Computed values

| compound | symmetry | theory | density of states within about 0.2 eV of the Fermi level [states/eV per atom] |
|---|---|---|---|
| Ag2Cu3NiSn2 | Pm | r²SCAN | 0.332 |